Calculated properties

Ca2AgAu4Sn3 (P-4m2)
functional: r2SCAN meta-GGA
worst-axis resistivity scaling figure of merit ρ0 × λ: 22.7 ×10⁻¹⁶ Ω m²

Li5Hg3 (Cmmm)
functional: r2SCAN meta-GGA
worst-axis resistivity scaling figure of merit ρ0 × λ: 11.6 ×10⁻¹⁶ Ω m²

La3TiN4 (Pmn2_1)
functional: r2SCAN meta-GGA
worst-axis resistivity scaling figure of merit ρ0 × λ: 120 ×10⁻¹⁶ Ω m²
transport spin polarisation: -23 %

LiAcAgGe2 (I-4m2)
functional: r2SCAN meta-GGA
worst-axis resistivity scaling figure of merit ρ0 × λ: 23.1 ×10⁻¹⁶ Ω m²

Y2Rh2Ge (C2/c)
functional: r2SCAN meta-GGA
worst-axis resistivity scaling figure of merit ρ0 × λ: 32.4 ×10⁻¹⁶ Ω m²

Ca2Mn2As2N (I4/mmm)
functional: r2SCAN meta-GGA
worst-axis resistivity scaling figure of merit ρ0 × λ: 64.4 ×10⁻¹⁶ Ω m²

Sc3Zn2Al3 (Cmcm)
functional: r2SCAN meta-GGA
worst-axis resistivity scaling figure of merit ρ0 × λ: 25.3 ×10⁻¹⁶ Ω m²
transport spin polarisation: 14 %

Ti2Ni2Sb (P4/mbm)
functional: r2SCAN meta-GGA
worst-axis resistivity scaling figure of merit ρ0 × λ: 35.4 ×10⁻¹⁶ Ω m²

Y2Ni4Ga3Ge (P-4m2)
functional: r2SCAN meta-GGA
worst-axis resistivity scaling figure of merit ρ0 × λ: 20.3 ×10⁻¹⁶ Ω m²
transport spin polarisation: 13 %

Ag3AmS3 (R-3)
functional: r2SCAN meta-GGA
worst-axis resistivity scaling figure of merit ρ0 × λ: 80.1 ×10⁻¹⁶ Ω m²
transport spin polarisation: 100 %

ordered Ba0.75Ca0.25Mg (P4/mmm)
functional: r2SCAN meta-GGA
worst-axis resistivity scaling figure of merit ρ0 × λ: 27.5 ×10⁻¹⁶ Ω m²

Rh2Pt6Zn (P42/mnm)
functional: r2SCAN meta-GGA
worst-axis resistivity scaling figure of merit ρ0 × λ: 8.44 ×10⁻¹⁶ Ω m²